Simulation summary

Calculations on a CuHfGe₂(100) slab [P4/nmm, No. 129] (3.8 Å film) with vdW-DF3-opt1 (remark: doubtful: it includes the strain energy of another functional's geometry) yield a γ_surf of 1.58 J/m2.
Calculations on a (101̄0)-cut slab of AuPd₂Y₃Mg₃ (about 13 Å thick (on the ordered crystal's own axes), with Sc for the outermost Y) with DFT-HSE06 yield a density of states N(E) averaged over approximately EF ± 0.2 eV of 0.713 states/eV per atom.
Calculations on a NiNbZrP(010) slab [P2₁/m, No. 11] (3.6 Å film) with DFT (LDA) yield a theoretical band gap Eg of 0.00 eV.
Calculations on V₃C [Cmcm, No. 63] with DFT-PBEsol yield a ΘD (elastic) of 710.1 K.